DFT results

crystal & space group & method & volume [Å³/atom] \\
\hline
Ag2RuNbO6 & C2 & HSE06 & 13.7 \\
Sr2FeInO5 & Pnma & r2SCAN+U & 14.8 \\